| Crystal | Space group | Case | Method | Remark | Result |
|---|---|---|---|---|---|
| Hf2C | P-3m1 | - | r²SCAN+SOC | - | DOS within ~0.2 eV of EF 0.630 states/eV per atom; average Fermi velocity 3.504 10⁵ m/s |
| Ag2TeS | Cmc2_1 | - | PBEsol | - | lattice parameter a 4.437 angstrom; b 10.35 angstrom; c-axis lattice parameter 8.223 angstrom; density ρ 6.606 g/cm³; average distance from each atom to its closest neighbor 2.524 angstrom |
| rhombohedral indium monoselenide | - | at 3 GPa | HSE06+D3(BJ) | - | atomic volume 26 Å³/atom |
| AuMgSrSiGe | C222_1 | - | optPBE-vdW | - | atomic volume 22 Å³/atom |
| La6MoO12 | R-3 | at 4 GPa | r²SCAN | - | static k value 26 |
| Mg3CaSe4 | Cm | at 3 GPa | LDA | - | theoretical energy band gap 1.8 eV |
| Sc3Pd2Mg3Si | P-62m | - | PET-OMAD-S (machine-learned potential) | doubtful: it relaxed to a cell whose proportions differ from the given one's by over 8% | elastic tensor component C44 48.62 GPa; Hill-averaged Poisson ratio 0.347; speed of sound (longitudinal, polycrystalline) 5.140 km/s; transverse elastic wave velocity in the polycrystal 2.490 km/s; Debye temperature from elastic constants 313.0 K |
| Ga2PSb | P3m1 | -0.5% uniaxial strain along [1-100] | r²SCAN | - | atomic volume 24 Å³/atom |